CoAl2SO8 (Cmmm, #65), ε_biax = +1.6% in the (001) plane, all other strains zero | r²SCAN (remark: doubtful: two programs disagree under PBEsol) | energy difference ΔE with respect to the unstrained lattice: 5.983 meV/atom
tetragonal InTe, (100) in-plane biaxial strain of -2.4% | PET-OMat-S (machine-learned potential) | energy difference ΔE with respect to the unstrained lattice: 4.926 meV/atom | average in-plane normal stress (+ tensile, − compressive): -1.066 GPa